formula  system  theory  surface formation energy [J/m²]
L12 Pt3Hf  (111) surface plane  r²SCAN  1.93